Calculated properties

## melt-quenched amorphous 44.6Bi$_{2}$O$_{3}$–33.9Ta$_{2}$O$_{5}$–21.4ZrO$_{2}$ (mol%)
r2SCAN+rVV10 results
remark: a learned potential made the glass
dens.: 8.059 g/cc
modulus of elasticity: 74.4 GPa
mean coordination of the cations: 5.82
average bond length d$_{avg}$: 2.165 Å
formation energy per atom: -2.41 eV/atom

## a-Co$_{83}$Zr$_{17}$
DFT (r2SCAN) results
remark: a learned potential made the glass
dens.: 8.392 g/cc
average coordination number: 12.4
average bond length d$_{avg}$: 2.623 Å
formation energy per atom: -0.0193 eV/atom

## melt-quenched amorphous 69.5SiO$_{2}$–19.8B$_{2}$O$_{3}$–10.8TiO$_{2}$ (mol%)
r2SCAN+rVV10 results
remark: a learned potential made the glass
dens.: 2.202 g/cc
modulus of elasticity: 45.4 GPa
mean coordination of the cations: 3.70
average bond length d$_{avg}$: 1.572 Å
formation energy per atom: -2.85 eV/atom

## melt-quenched amorphous 89ZrO$_{2}$–11TiO$_{2}$ (mol%)
r2SCAN with HSE06's shift results
remark: a learned potential made the glass
calculated band gap energy by the Tauc method: 4.42 eV
RI at 633 nm: 2.232

## amorphous Hf50Ti50 oxide
r2SCAN with HSE06's shift results
remark: a learned potential made the glass
calculated band gap energy by the Tauc method: 4.20 eV
RI at 633 nm: 2.251

## melt-quenched amorphous Sb$_{28}$Se$_{58}$S$_{14}$
DFT (r2SCAN) results
remark: a learned potential made the glass
total dielectric constant (electronic + ionic): 22.5

## melt-quenched amorphous Sb$_{32}$Ge$_{6}$Se$_{62}$
r2SCAN with HSE06's shift results
remark: a learned potential made the glass; this method failed a lab check: Tauc gap, between like materials
calculated band gap energy by the Tauc method: 1.57 eV

## a-Co$_{75}$B$_{20}$Ta$_{5}$
DFT (r2SCAN) results
remark: a learned potential made the glass
dens.: 9.160 g/cc
average coordination number: 12.2
average bond length d$_{avg}$: 2.425 Å
formation energy per atom: 0.00564 eV/atom

## melt-quenched amorphous 90.7ZrO$_{2}$–9.3La$_{2}$O$_{3}$ (mol%)
DFT (r2SCAN) results
remark: a learned potential made the glass
total dielectric constant (electronic + ionic): 25.0

## melt-quenched amorphous 60Ta$_{2}$O$_{5}$–40GeO$_{2}$ (mol%)
r2SCAN with HSE06's shift results
remark: a learned potential made the glass
calculated band gap energy by the Tauc method: 4.80 eV

## melt-quenched amorphous 61La$_{2}$O$_{3}$–39Nb$_{2}$O$_{5}$ (mol%)
r2SCAN with HSE06's shift results
remark: a learned potential made the glass
calculated band gap energy by the Tauc method: 4.66 eV
RI at 633 nm: 2.089

## a-La-Hf-Zr-O-N (cation ratio La:Hf:Zr = 36:35:29, N/(N+O) = 0.2)
r2SCAN with HSE06's shift results
remark: a learned potential made the glass
calculated band gap energy by the Tauc method: 3.70 eV
RI at 633 nm: 2.227

## melt-quenched amorphous Ge$_{27}$In$_{20}$Se$_{36}$Te$_{17}$
DFT (r2SCAN) results
remark: a learned potential made the glass
total dielectric constant (electronic + ionic): 23.9

## melt-quenched amorphous H$_{50}$C$_{27}$Si$_{17}$O$_{6}$ (ρ = 2.084 g/cm³)
r2SCAN with HSE06's shift results
remark: a learned potential made the glass; this method failed a lab check: refractive index
RI at 633 nm: 1.971

## melt-quenched amorphous Ge$_{30}$As$_{27}$S$_{43}$
r2SCAN+D3 results
remark: a learned potential made the glass
calculated band gap excluding tail states: 1.76 eV

## amorphous W69B22Ta9
DFT (r2SCAN) results
remark: a learned potential made the glass
dens.: 16.92 g/cc
average coordination number: 12.1
average bond length d$_{avg}$: 2.743 Å
formation energy per atom: 0.130 eV/atom

## melt-quenched amorphous C$_{90}$B$_{5}$N$_{5}$ (ρ = 3.268 g/cm³)
r2SCAN+rVV10 results
remark: a learned potential made the glass
modulus of elasticity: 830 GPa
average coordination number: 3.86
average bond length d$_{avg}$: 1.538 Å
formation energy per atom: 0.520 eV/atom
hydrostatic pressure P: 8.4 GPa

## amorphous Ta50Bi45Ti5 oxide
r2SCAN with HSE06's shift results
remark: a learned potential made the glass
calculated band gap energy by the Tauc method: 4.07 eV
RI at 633 nm: 2.263

## melt-quenched amorphous Ge$_{29}$Se$_{45.4}$Te$_{25.6}$
r2SCAN+D3 results
remark: a learned potential made the glass
formation energy per atom: -0.0882 eV/atom

## amorphous Sb28Ge14Se58
r2SCAN with HSE06's shift results
remark: a learned potential made the glass; this method failed a lab check: Tauc gap, between like materials
calculated band gap energy by the Tauc method: 1.38 eV

## melt-quenched amorphous 87.6HfO$_{2}$–9.6Nb$_{2}$O$_{5}$–2.8Al$_{2}$O$_{3}$ (mol%)
r2SCAN with HSE06's shift results
remark: a learned potential made the glass
calculated band gap energy by the Tauc method: 4.31 eV
RI at 633 nm: 2.139

## melt-quenched amorphous B$_{48}$N$_{39}$C$_{13}$ (ρ = 3.109 g/cm³)
r2SCAN with HSE06's shift results
remark: a learned potential made the glass; this method failed a lab check: refractive index
RI at 633 nm: 2.447

## melt-quenched amorphous As$_{26}$Sb$_{24}$Ge$_{20}$Te$_{30}$
r2SCAN with HSE06's shift results
remark: a learned potential made the glass; this method failed a lab check: Tauc gap, between like materials
calculated band gap energy by the Tauc method: 0.548 eV

## amorphous Zn80Al20 oxide
r2SCAN with HSE06's shift results
remark: a learned potential made the glass
RI at 633 nm: 1.928

## melt-quenched amorphous 34.3SiO$_{2}$–14.3Ga$_{2}$O$_{3}$–28.6ZnO–22.9WO$_{3}$ (mol%)
r2SCAN with HSE06's shift results
remark: a learned potential made the glass
calculated band gap energy by the Tauc method: 4.38 eV
RI at 633 nm: 1.766

## melt-quenched amorphous 66.7Ta$_{2}$O$_{5}$–33.3GeO$_{2}$ (mol%)
r2SCAN with HSE06's shift results
remark: a learned potential made the glass
calculated band gap energy by the Tauc method: 4.72 eV
RI at 633 nm: 2.037

## a-Fe$_{64}$B$_{26}$Ta$_{10}$
DFT (r2SCAN) results
remark: a learned potential made the glass
dens.: 8.790 g/cc
average coordination number: 11.9
average bond length d$_{avg}$: 2.479 Å
formation energy per atom: -0.0111 eV/atom

## amorphous As17Ag10S73
r2SCAN with HSE06's shift results
remark: a learned potential made the glass; this method failed a lab check: Tauc gap, between like materials
calculated band gap energy by the Tauc method: 1.57 eV

## amorphous Si50K26Na24 oxide
r2SCAN+rVV10 results
remark: a learned potential made the glass
dens.: 2.359 g/cc
modulus of elasticity: 38.3 GPa
mean coordination of the cations: 4.82
average bond length d$_{avg}$: 2.227 Å
formation energy per atom: -2.70 eV/atom

## a-Fe$_{56}$B$_{27}$C$_{9}$Mo$_{8}$
DFT (r2SCAN) results
remark: a learned potential made the glass
dens.: 7.257 g/cc
average coordination number: 11.4
average bond length d$_{avg}$: 2.401 Å
formation energy per atom: 0.0602 eV/atom

## melt-quenched amorphous Sn$_{11}$Se$_{45}$Te$_{44}$
r2SCAN with HSE06's shift results
remark: a learned potential made the glass; this method failed a lab check: Tauc gap, between like materials
calculated band gap energy by the Tauc method: 0.810 eV

## melt-quenched amorphous Ge$_{18}$Te$_{67.2}$Se$_{14.8}$
r2SCAN+D3 results
remark: a learned potential made the glass
formation energy per atom: 0.0317 eV/atom